First-principles data

DFT-PBEsol run on Au2MnGeS4 (I-4) finished: total magnetic moment per atom = 0.00 μ_B/atom
TM run on PtIrCu2 (Fm-3m), constrained to the PtAgCu2 lattice finished: total magnetic moment per atom = 0.27 μ_B/atom
DFT-PBEsol run on Co9Al2Ga (Immm) finished: total magnetic moment per atom = 1.00 μ_B/atom
hybrid DFT (HSE06) run on GdVO4 (P4/nbm), uniaxial strain ∥ [110]: -2% finished: total magnetic moment per atom = 1.17 μ_B/atom
rVV10+SOC run on Co2CrTe4 (P-42m) (remark: not the ground state) finished: total magnetic moment per atom = 0.28 μ_B/atom
DFT-PBEsol run on FePt (Fddd) finished: total magnetic moment per atom = 1.61 μ_B/atom [measured: FePt (L1_0, P4/mmm): saturation moment per atom = 1.7 μB (approximate value, magnetometry)]
r²SCAN+rVV10 run on ZnNi2V2O8 (Cmce) finished: total magnetic moment per atom = 0.31 μ_B/atom
HISS run on MnOs2Al3 (Cmmm), constrained to the MnFe2Al3 lattice finished: total magnetic moment per atom = 0.00 μ_B/atom